Q: What does r²SCAN and r²SCAN+rVV10 give for Ag2CdSiSe4 (space group #121)?
A: The largest component of the Pockels tensor is 2.96 pm/V, the maximum n³r is 57.2 pm/V and the largest n³r divided by the dielectric constant along the field is 5.93 pm/V.

Q: What does r²SCAN and r²SCAN+rVV10 give for ordered MgTe0.5Se0.5 (space group #122)?
A: The largest component of the Pockels tensor is 0.68 pm/V, the maximum n³r is 6.86 pm/V and the largest n³r divided by the dielectric constant along the field is 0.97 pm/V.

Q: What does r²SCAN give for B3AsO6 (space group #5)?
A: The largest component of the Pockels tensor is 11.9 pm/V, the maximum n³r is 65.1 pm/V and the largest n³r divided by the dielectric constant along the field is 3.87 pm/V.

Q: What does r²SCAN give for AlPO4 (space group #4)?
A: The largest component of the Pockels tensor is 0.32 pm/V, the maximum n³r is 0.97 pm/V and the largest n³r divided by the dielectric constant along the field is 0.26 pm/V.